Crystal, Symmetry, System, Theory, Remark, Result
a-InGaZnO (In:Ga:Zn = 2:3:1), -, "Zn atom (bonded to 4 O; to 5 O without the defect; 2.63 Å from the defect) at an O vacancy with one H 3.9 Å away (charge -1; as H on metal; the missing O was bonded to 1 In, 2 Ga and 1 Zn; the metals nearest to the vacant site are Zn at 1.5 Å, Ga at 1.8 Å, Ga at 2.1 Å, Zn at 2.6 Å and In at 3.6 Å)", HSE06 on r2SCAN geometries, "such values missed their lab check; a learned potential made the glass; metals trap two of the electrons, and in HSE06 such forms are almost never as stable as charge +1", C_Q (e²qQ/h) of ⁶⁷Zn 35.2 MHz
diniobium nitride, P-31m, "Sb dissolved, rich limits set by the pure elements or spontaneous vacancies, ignoring other compounds", RPBE on r2SCAN geometries, the same calculation in r2SCAN missed its lab check; this route is in doubt, "activation energy for Nb-vacancy-mediated diffusion at equilibrium under Nb-rich conditions, referenced to the most stable site 5.15 eV; equilibrium activation energy for diffusion by the Nb vacancy mechanism, relative to its most stable site (N-rich limit) 3.93 eV"
C, Fd-3m, "vanadium (V, which isn't a vacancy) on C's site, charge 0, spin 1/2, about D2d symmetry, nucleus: C with 4 C at 1.51 to 1.56 Å, 2.56 Å from the atom with the most spin, mean of 4 alike", DD-PBE0 on HSE06 geometries, -, ¹³C Fermi contact term a 0.54 MHz; dipolar ¹³C hyperfine coupling constant T (A∥ = a_iso + 2T) 0.98 MHz; atomic spin population (Voronoi partitioning) 0.002 electrons
3C-silicon carbide, F-43m, "complex formed by B substituting for Si and Al substituting for Si, 3C polytype, charge -1, spin 1/2, about Cs symmetry, nucleus: C with 1 B at 1.69 Å, 2 Si at 1.89 Å and 1 Al at 2.12 Å, with the most spin", r2SCAN on HSE06 geometries, in a test radical the isotropic part was over 25% off the all-electron value, ¹³C Fermi contact term a 57.7 MHz; dipolar ¹³C hyperfine coupling constant T (A∥ = a_iso + 2T) 34.8 MHz
the reaction MoOF4* → MoF4* + O* on Mo(110) precovered with 10.7 CO per nm², -, 1.12 nm² cell, optB88-vdW//rev-vdW-DF2, "the same calculation in rev-vdW-DF2 missed its lab check on clean surfaces' barriers; the barrier may be far too high, as the path may not begin at the reactant's lowest pose; the saddle has no imaginary mode on a rigid slab; any barrier to entering the layer is left out", ETS relative to the gas-phase reactant -0.38 eV
amorphous form of Ga2O3, -, "O atom (neighbours Ga at 1.89 Å (which has 3 O), Ga at 1.91 Å (4 O), Ga at 1.92 Å (4 O); 3.58 Å from the defect) at an O vacancy holding one H (charge 0; as H on metal; the missing O was bonded to 4 Ga; nearest metals Ga at 1.7 Å, Ga at 2.2 Å, Ga at 2.2 Å, Ga at 2.3 Å and Ga at 3.4 Å)", LAK on r2SCAN geometries, not checked against measurements; a learned potential made the glass; this form is never the stable one in HSE06, isotropic component of the ¹⁷O hyperfine tensor -92.0 MHz; ¹⁷O hyperfine coupling Axx (smallest-magnitude principal value) -81.0 MHz; intermediate-magnitude principal value of the ¹⁷O hyperfine tensor -81.0 MHz; largest-magnitude principal value of the ¹⁷O hyperfine tensor -114 MHz
a-In-Ga-O (cation ratio In:Ga = 2:1), -, "Ga atom (neighbours O at 1.83, 1.85 and 1.90 Å; H at 1.57 Å; nearest metal Ga at 3.04 Å; 1.57 Å from the defect) at an O vacancy holding one H (charge -1; as H on metal; the missing O was bonded to 2 In and 2 Ga; nearest metals In at 1.9 Å, Ga at 1.9 Å, Ga at 2.1 Å, In at 2.6 Å and Ga at 3.5 Å)", HSE06 ΔSCF on r2SCAN geometries, "not checked against measurements; a learned potential made the glass; metals trap two of the electrons, and in HSE06 such forms are almost never as stable as charge +1; without the cell's charged background, about 0.2 eV higher per unit of positive charge", Ga 2p core-level shift (CLS) from the mean Ga binding energy in the pristine film 0.18 eV
initial complex formed between AlF3 and CH3CH2OH in the gas phase before protolytic cleavage to Al(CH3CH2O)F2 and HF, -, singlet, PBE0-D3(BJ)//ωB97X-D3(BJ), not checked against measurements, 298 K enthalpy referenced to the isolated reactants -145.0 kJ/mol
a-Ga-Zn-O (cation ratio Ga:Zn = 1:5), -, "O atom (bonded to 1 Ga and 2 Zn; 3.92 Å from the defect) at interstitial H (charge -1; as H on metal; nearest metals Zn at 1.5 Å, Zn at 2.0 Å, Zn at 2.7 Å, Zn at 2.8 Å and Zn at 3.0 Å)", r2SCAN, such values missed their lab check; a learned potential made the glass; usually not the lowest form at this charge, ¹⁷O quadrupole coupling C_Q (eQV_zz/h) 4.07 MHz; EFG asymmetry parameter η 0.30
amorphous Al2O3 with 7.2 F per nm², -, "ligand transfer F* + CCl4 → Cl* + CFCl3, which hands Cl to a top Al atom (originally bonded to 2 O and 2 F), 1.11 nm² cell", r2SCAN+rVV10, "this method missed its lab check on barriers; a higher saddle may lie on the way; a lower path may exist; one patch of a glass that a learned potential made; the saddle may be that of another motion; the surface is metastable, as it has a lower form", "intrinsic barrier from the adsorbed state 1.25 eV; ETS relative to the separated reactants 0.65 eV; ETS − E_products(ads) 1.13 eV; maximum energy climb along the path through desorption, from any state to a later one 1.25 eV"
"Na-B codoped zincblende ZnO with 4.17% and 4.17% of the cations replaced, respectively", -, "stress-free, one quasi-random Zn44Na2B2O48 cell", HSE06 on r2SCAN+rVV10 geometries, not checked against measurements, "VBM relative to wurtzite, aligned at the anions 0.30 eV; CBM offset from the wurtzite phase with alignment at the anions -0.09 eV"
aqueous cleavage of the Si-O bond of Si(OH)2-O in the ring Si(OH)2O(SiH2O)3 (a cluster model of SiO2) by HF with HCl, -, "3 further explicit waters, etchant at 1 mol/L, its parts already together, associative path", r2SCAN-D4/SMD//B3LYP-D4, this method missed its lab check, maximum Gibbs energy rise from the reactants or any minimum to a later transition state at 25 °C 52.5 kJ/mol; per-bond log10 TST rate (rate in s⁻¹) for 1 M preassociated etchant at T = 25 °C 3.6
a parallel bilayer of CdI2-type ZnBr2 on ZrSe2 in AbC AbC stacking, -, "sites lettered from the bottom, anions in capitals, strained to a common lattice", r2SCAN+rVV10, not checked against measurements, calculated energy gap 0.74 eV
hydroxyl-covered monoclinic HfO2(001) with a bridging OH density of 7.6 × 10¹⁴ cm⁻², -, "N atom (in C4H12HfN2; bonded to 2 C and Hf) of the adsorbed product of the step O-H* + O-Hf(NMe2)3* → (O)2Hf(NMe2)2* + HNMe2 (earlier: Hf(NMe2)4 binds at O-H and loses NMe2 as HNMe2), coverage 0.95 per nm²", PBEsol ΔSCF on r2SCAN+rVV10 geometries, not checked against measurements; the product may have lower forms, N 1s ΔBE (ref.: N bound to 2 C and 1 Hf in gaseous Hf[N(CH3)2]4) -0.08 eV
"aqueous cleavage of the Ga-O bond of Ga(OH)2(H2O)-OZn(OH)(H2O)2 (a cluster model of an oxide of In, Ga, Zn or Sn, such as IGZO or ITO) by water", -, "3 further explicit waters, in pure water, hydrolysis", ωB97M-V/C-PCM//B3LYP-D4, "this method missed its lab check; includes the metal's uptake of water; the metal may hold too few waters; forms with a further bridge, which can be much lower, were left out", ΔG(separated reactants → TS) at 25 °C for Ga–O rupture 23.0 kJ/mol
atomic O on the Al/Ru-terminated RuAl(110) surface, -, "the most weakly bound atom of an adsorbed layer of 10.5 O atoms/nm² (8 per cell), with the others left on the surface, most stable site", rev-vdW-DF2, -, vertical position of O above the clean surface's outermost atoms 1.05 Å; r(O–nearest Al) 1.79 Å; r(O–nearest Ru) 2.05 Å; shortest distance from this oxygen atom to another oxygen atom of the layer 2.89 Å; net Bader charge of O -1.10 e